Compound; Symmetry; Method; Mean density of states in a window of roughly ±0.2 eV centred on E_F [states/eV per atom]; Mean Fermi velocity ⟨v_F⟩ [10⁵ m/s]
NiSbTe; P3m1; BEEF-vdW; 0.413; 7.162